LaScCu2 in P4/mmm by r2SCAN meta-GGA → width of hyperbolic range 0.00 eV, mean interband ε2 from 800 to 2500 nm 35
CIrLa2Pd in P4/mmm, no. 123 by r2SCAN meta-GGA (remark: metallic, and in good metals electrons carry most of the heat) → bulk over shear modulus 2.80, longitudinal sound speed 4.24 km/s, transverse sound speed 2.09 km/s, mean sound speed 2.34 km/s, Debye temperature 250 K, minimum lattice thermal conductivity 0.60 W/(m K)
C9H14AgN5S3 in P63/m, no. 176 by r²SCAN+rVV10 → nearest neighbours (N–H) 1.03 Å, nearest neighbours (C–H) 1.09 Å, nearest neighbours (C–N) 1.18 Å, nearest neighbours (C–S) 1.64 Å, nearest neighbours (Ag–S) 2.77 Å
BCa2Pt6Si in R-3m, no. 166 by r2SCAN meta-GGA → interband ε2 (0.5 eV) 42, interband ε2 (0.75 eV) 31, interband ε2 (1 eV) 27, interband ε2 (1.25 eV) 31, interband ε2 (1.5 eV) 29, interband ε2 (2 eV) 20
AsTe4Ti in C2/m, no. 12 by r²SCAN+rVV10 → electrons per atom (filled shells, Ti 3d) 2.8, band centre from the Fermi level (filled shells, Ti 3d) -1.93 eV, electrons per atom (filled shells, As 4s) 1.9, band centre from the Fermi level (filled shells, As 4s) -10.74 eV, electrons per atom (filled shells, As 4p) 3.0, band centre from the Fermi level (filled shells, As 4p) -4.25 eV
gallium(III) selenide (Ga2Se3) in I41md, no. 109 by r²SCAN+rVV10 → electrons per atom (filled shells, Ga 4s) 1.0, band centre from the valence band top (filled shells, Ga 4s) -6.90 eV, electrons per atom (filled shells, Ga 4p) 1.7, electrons per atom (filled shells, Se 4p) 4.4, band centre from the valence band top (filled shells, Se 4p) -2.36 eV
C12H30N4O4 in P-1, no. 2 by r²SCAN+rVV10 → distance to the next valence band 0.00 eV
InLaSn6 in P4/mmm, no. 123 by r2SCAN meta-GGA → interband ε2 (3 eV) 15, interband ε2 (5 eV) 3.6
Ra2ScCmO6 in Fm-3m, no. 225 by r2SCAN meta-GGA → nearest neighbours (Sc–O) 2.12 Å, nearest neighbours (Cm–O) 2.16 Å, nearest neighbours (Ra–O) 3.03 Å
Ni9Zn2Zr in R-3m, no. 166 by r2SCAN meta-GGA → resistivity times mean free path along worst axis 14.6 ×10⁻¹⁶ Ω m², spin polarisation of current 24 %
CaCl6Li2Mn in R3, no. 146 by r²SCAN+U shifted to the HSE06 gap → refractive index at 589 nm (across c) 1.76, refractive index at 589 nm (along c) 1.75
AlPt2Ti in Pmmm, no. 47 by r2SCAN meta-GGA → nearest neighbours (Pt–Al) 2.62 Å, nearest neighbours (Ti–Ti) 2.76 Å